Simulation summary

formula & system & theory & remark & ΔE$_B$(Zn 2p) with respect to the pristine-film Zn average [eV] \\
\hline
InGaZnO$_4$ (amorphous) & Zn atom (neighbours O at 1.86, 1.88 and 1.91 Å; nearest metal Zn at 2.74 Å; 2.52 Å from the defect) at an O vacancy (charge +2; the missing O was bonded to 1 In, 1 Ga and 2 Zn; nearest metals Zn at 1.9 Å, Ga at 2.1 Å, Zn at 2.5 Å, In at 3.0 Å and Ga at 3.1 Å) & r2SCAN ΔSCF & not checked against measurements; a learned potential made the glass; without the cell's charged background, about 0.2 eV higher per unit of positive charge & 1.16 \\
non-crystalline Ga-Zn oxide of metal composition Ga:Zn = 1:5 & Zn atom (neighbours O at 1.88, 1.96 and 2.02 Å; H at 1.66 Å; nearest metal Zn at 2.84 Å; 1.66 Å from the defect) at an O vacancy holding one H (charge -1; as H on metal; the missing O was bonded to 1 Ga and 3 Zn; nearest metals Zn at 1.4 Å, Zn at 1.9 Å, Zn at 2.0 Å, Ga at 2.3 Å and Zn at 3.3 Å) & LAK ΔSCF on r2SCAN geometries & not checked against measurements; a learned potential made the glass; it may ionize in a larger cell; metals trap two of the electrons, and in HSE06 such forms are almost never as stable as charge +1; without the cell's charged background, about 0.2 eV higher per unit of positive charge & -0.08 \\
non-crystalline In-Zn oxide of metal composition In:Zn = 1:1 & Zn atom (with a share of the trapped electrons; neighbours O at 2.02, 2.02 and 2.05 Å; nearest metal In at 2.71 Å; 1.7 Å from the defect) at an O vacancy (charge 0; the missing O was bonded to 2 In and 3 Zn; nearest metals Zn at 1.7 Å, In at 2.0 Å, Zn at 2.2 Å, Zn at 2.6 Å and In at 2.6 Å) & r2SCAN ΔSCF & not checked against measurements; a learned potential made the glass & 0.14 \\
non-crystalline In-Zn oxide of metal composition In:Zn = 1:5 & Zn atom (with a share of the trapped electrons; neighbours O at 1.90 and 2.08 Å; nearest metal Zn at 2.73 Å; 2.59 Å from the defect) at an O vacancy holding one H (charge -1; as H on metal; the missing O was bonded to 4 Zn; nearest metals Zn at 1.8 Å, Zn at 1.9 Å, Zn at 2.4 Å, Zn at 2.6 Å and Zn at 3.2 Å) & HSE06 ΔSCF on r2SCAN geometries & not checked against measurements; a learned potential made the glass; it may ionize in a larger cell; metals trap two of the electrons, and in HSE06 such forms are almost never as stable as charge +1; without the cell's charged background, about 0.2 eV higher per unit of positive charge & -0.29 \\